Simulation summary

| formula | space group | case | method | remark | result |
|---|---|---|---|---|---|
| In-substituted polar orthorhombic HfO2 with In on 12.5% of cation sites and 3.12% of the O sites vacant to compensate it | - | zero stress, one Hf28In4O62 special quasirandom structure (SQS) | DFT (LDA) | not checked against measurements | orientationally averaged ε∞ 5.08 |
| In3Te4 | R-3m | relaxed using the r2SCAN functional | r2SCAN+SOC + Boltzmann transport with a constant mean free path | not checked against measurements; without dispersion, so weakly bound layers or chains may lie too far apart | orbital MR (B ⊥ I, Bλ = 100 T nm, three-axis average) 0.92 %; orbital MR (B ⊥ I, Bλ = 1000 T nm, three-axis average) 60 %; longitudinal Lorentz-force magnetoresistance Δρ/ρ0 (three-axis mean, B × mean free path = 100 T nm) 0.13 %; longitudinal Lorentz-force magnetoresistance Δρ/ρ0 (three-axis mean, B × mean free path = 1000 T nm) 5.3 % |